Simulation summary

[LAK on r²SCAN geometries] amorphous 10:1:1 indium-gallium-zinc oxide, O vacancy (charge +1; the missing O was bonded to 3 In; nearest metals In at 1.7 Å, In at 2.2 Å, In at 2.3 Å, In at 3.2 Å and In at 3.6 Å) (remark: not checked against measurements; a learned potential made the glass; this form is never the stable one in HSE06): RMS field spread σB of the whole In, Ga and H EPR hyperfine pattern about its center of gravity = 364.6 mT, root-mean-square width of the entire electron spin resonance spectrum arising from indium, gallium and hydrogen hyperfine interactions (neglecting the nucleus that broadens it most) = 17.3 mT, PR_spin (fraction of cell, ≈180 atoms) = 0.040
[HSE06 on r²SCAN geometries] amorphous InGaZnO4 (a-InGaZnO4), O vacancy holding one H (charge 0; as H on metal; the missing O was bonded to 1 Ga and 2 Zn; nearest metals Zn at 1.9 Å, Ga at 1.9 Å, Zn at 2.2 Å, Ga at 2.8 Å and Zn at 2.9 Å) (remark: not checked against measurements; a learned potential made the glass; the structure isn't a minimum in HSE06; this form is never the stable one in HSE06): RMS field spread σB of the whole In, Ga and H EPR hyperfine pattern about its center of gravity = 38.4 mT, root-mean-square width of the entire electron spin resonance spectrum arising from indium, gallium and hydrogen hyperfine interactions (neglecting the nucleus that broadens it most) = 8.6 mT, PR_spin (fraction of cell, ≈170 atoms) = 0.042
[HSE06 on r²SCAN geometries] amorphous In-Ga oxide (In:Ga = 1:1), O vacancy (charge +1; the missing O was bonded to 1 In and 2 Ga; nearest metals In at 1.5 Å, Ga at 1.8 Å, Ga at 3.5 Å, Ga at 3.5 Å and In at 3.5 Å) (remark: not checked against measurements; a learned potential made the glass; this form is never the stable one in HSE06): RMS field spread σB of the whole In, Ga and H EPR hyperfine pattern about its center of gravity = 252.1 mT, root-mean-square width of the entire electron spin resonance spectrum arising from indium, gallium and hydrogen hyperfine interactions (neglecting the nucleus that broadens it most) = 22.8 mT, PR_spin (fraction of cell, ≈180 atoms) = 0.040
[r²SCAN] amorphous 1:1:2 indium-gallium-zinc oxide, O vacancy (charge +1; the missing O was bonded to 3 In and 1 Zn; nearest metals In at 2.0 Å, Zn at 2.0 Å, In at 2.4 Å, In at 2.8 Å and Zn at 3.7 Å) (remark: not checked against measurements; a learned potential made the glass; this form is never the stable one in HSE06): RMS field spread σB of the whole In, Ga and H EPR hyperfine pattern about its center of gravity = 238.7 mT, root-mean-square width of the entire electron spin resonance spectrum arising from indium, gallium and hydrogen hyperfine interactions (neglecting the nucleus that broadens it most) = 39.7 mT, PR_spin (fraction of cell, ≈160 atoms) = 0.072